Simulation summary

r2SCAN gives SnCs<sub>2</sub>BrClI<sub>4</sub> (I4mm, #107) (ε<sub>biax</sub> = +1.5% in the (001) plane) a mean atomic volume of 43.4 Å³/atom.
LDA gives NaAlSSe (R3m) (remark: without LO-TO splitting) an ω<sub>max</sub>(Γ) of 592 cm⁻¹.
PET-OMat-S (machine-learned potential) predicts that InAl<sub>3</sub>Ni<sub>4</sub> (Im-3m, #229) has a formation energy of -0.45 eV atom⁻¹.
PBEsol predicts that VTaCSi (R3m) has a formation energy of -0.46 eV atom⁻¹.
PBEsol predicts that β-BeO has a CBM effective mass of 0.58 m_0.
MACE-MPA-0+D3(BJ) (machine-learned potential) gives B3N2P (Cm) (remark: doubtful: it relaxed to a cell whose proportions differ from the given one's by over 8%) a polycrystalline shear modulus in the Voigt-Reuss-Hill approximation of 126.2 GPa, a Young's modulus (Voigt–Reuss–Hill average) of 320.2 GPa, a ν<sub>H</sub> of 0.269, a Vickers hardness H<sub>V</sub> from an empirical formula of 19.05 GPa, a longitudinal wave velocity of the polycrystalline aggregate of 10.88 km/s and a S-wave velocity of the polycrystalline material of 6.120 km/s.
PBEsol gives In3Ga2AlSb6 (C2) a mean atomic volume of 31.6 Å³/atom.
r2SCAN predicts that Ta<sub>2</sub>SnMgO<sub>8</sub> (Amm2, #38) (ε<sub>biax</sub> = +1% in the (010) plane) has a calculated E<sub>g</sub> (direct) of 2.857 eV.
LDA gives MoWS<sub>4</sub> (P-6m2, #187) (sheared by +1.8% between the [1-100] and [0001] axes) a hole effective mass m<sub>h</sub>* harmonically averaged over directions of 0.686 m_0, an E(ε) − E(0) of 0.365 meV/atom and a τ<sub>shear</sub> of 0.369 GPa.
HSE06@PBE gives Al<sub>4</sub>As<sub>3</sub>Sb (Cm, #8) (ε<sub>biax</sub> = -0.5% in the (010) plane) a calculated band gap E<sub>g</sub> of 1.69 eV.
PBEsol predicts that NbGeO<sub>4</sub> (Pc, #7) (at the lattice parameters of NbZrO<sub>4</sub>) has an avg. NN distance r<sub>NN</sub> of 1.946 Å and a ⟨d<sub>NN</sub>⟩ (Ge site, 7-fold coordination) of 2.084 Å.
PBEsol predicts that In<sub>2</sub>SnSe<sub>4</sub> (I-4m2, #119) has a mean atomic volume of 25.6 Å³/atom.
PBE gives C15b Ni<sub>5</sub>Hf a DOS within ~0.2 eV of E<sub>F</sub> of 1.052 states/eV per atom.
PBE gives Pt<sub>3</sub>Zn<sub>2</sub>La (Cmmm, #65) a mean atomic volume of 18.6 Å³/atom.
rSCAN gives PdK<sub>2</sub>C<sub>2</sub> (P-3m1, #164) (at the lattice parameters of Rb<sub>2</sub>PdC<sub>2</sub>) a CBM effective mass of 0.39 m_0.
PBEsol gives InScN<sub>2</sub> (R-3m, #166) (ε<sub>biax</sub> = +3% in the (11-20) plane) a mean atomic volume of 12.4 Å³/atom.